DFT results

Calculations on WMo2Tc3Al(107) (P4/mmm) with DFT (r2SCAN) yield a work function of 4.7 eV.